Calculated properties

[r²SCAN] KGa(SO4)2 (C2/m): net magnetic moment = 0.00 μB per atom
[r2SCAN+rVV10] Cd2AuInSe2S2 (Cm): net magnetic moment = 0.00 μB per atom
[r2SCAN+U+rVV10] Cu8V7MoO32 (P1) (remark: the magnetic order is undecided): net magnetic moment = 0.02 μB per atom
[r2SCAN+rVV10] Tm2MgSe4 spinel (remark: 4f moments left out): net magnetic moment = 0.00 μB per atom
[r2SCAN+U] CrSbO4 (Cmmm): net magnetic moment = 0.00 μB per atom
[r²SCAN] SrGe2 (P-3m1): net magnetic moment = 0.00 μB per atom
[r²SCAN] ScVC2 (R-3m): net magnetic moment = 0.00 μB per atom
[r2SCAN+rVV10] K2ZnS2 (Ibam): net magnetic moment = 0.00 μB per atom
[r2SCANh] CrO2 (Pnma): net magnetic moment = 0.67 μB per atom [experimental value: CrO2 (P42/mnm): saturation moment per atom 0.67 μB (approximate)]
[HSE06] Zn8TeSe7 (F-43m): net magnetic moment = 0.00 μB per atom
[r²SCAN] Mn6Fe7 (P-1): net magnetic moment = 0.00 μB per atom
[r²SCAN] Ac5Rh2O12 (C2/m) (remark: the magnetic order is undecided): net magnetic moment = 0.16 μB per atom
[r²SCAN] Hf6C5N (C2/m): net magnetic moment = 0.00 μB per atom
[r2SCAN+rVV10] CdIn4Sb4S (R3m): net magnetic moment = 0.00 μB per atom
[HSE06] Cu3AsS4 (Pmn21): net magnetic moment = 0.00 μB per atom
[r2SCAN+rVV10] Ba2InGaO5 (Imma): net magnetic moment = 0.00 μB per atom
[r²SCAN] Ta4Pd (Fmmm): net magnetic moment = 0.00 μB per atom
[r2SCAN+rVV10] Hg5TeSe4 (P3m1): net magnetic moment = 0.00 μB per atom
[r2SCAN+rVV10] beta-GaO(OH) (Pmn21): net magnetic moment = 0.00 μB per atom
[HSE06+D3] alpha-PbO (P4/nmm): net magnetic moment = 0.00 μB per atom
[r2SCAN+U] CaCu32Hg15O64 (I-4): net magnetic moment = 0.00 μB per atom
[r²SCAN] K2La2Ti3O10 (I4/mmm): net magnetic moment = 0.00 μB per atom
[r2SCAN+rVV10] CeRhSb (Pnma): net magnetic moment = 0.00 μB per atom
[r²SCAN] Pd3Al2 (I4/mmm): net magnetic moment = 0.00 μB per atom
[r²SCAN] SrRh2Ga3 (Cmcm): net magnetic moment = 0.00 μB per atom
[r²SCAN] CaRhO3 (Cmcm) (remark: the magnetic order is undecided): net magnetic moment = 0.20 μB per atom
[r²SCAN] MgZrN2 (P3m1): net magnetic moment = 0.00 μB per atom
[r²SCAN] Mg6VO8 (Fm-3m): net magnetic moment = 0.00 μB per atom
[r2SCAN+rVV10] Y2Ni4GaGe3 (P-4m2): net magnetic moment = 0.00 μB per atom
[rev-vdW-DF2] LaBiOS2 (P4/nmm): net magnetic moment = 0.00 μB per atom
[r²SCAN] LaLuIr4 (F-43m): net magnetic moment = 0.00 μB per atom
[r2SCAN+rVV10] CsLaMgTe3 (Cmcm): net magnetic moment = 0.00 μB per atom